compound	space group	case	method	result
Mn3Pt	Pm-3m	spins 120° order	LDA	magnetic moment per atom 0.0 Bohr magnetons per atom
Fe6PtPdNi2	P4mm	-4.5% biaxial strain in the (001) plane	WC	electronic density of states near the Fermi level (within about 0.2 eV) 0.698 states/eV per atom; spin polarization near the Fermi level -49.04 %; largest single-site spin moment (m_max) 2.759 Bohr magnetons
BiPOS2	P4/nmm	at 3 GPa	r²SCAN+D3(BJ)	(V − V0)/V0 -4.006 %
tetragonal Fe4IrIn5	P4/mmm, tetragonal	-	r2SCAN	electronic density of states near the Fermi level (within about 0.2 eV) 0.776 states/eV per atom; spin polarization near the Fermi level -68.39 %; largest single-site spin moment (m_max) 2.537 Bohr magnetons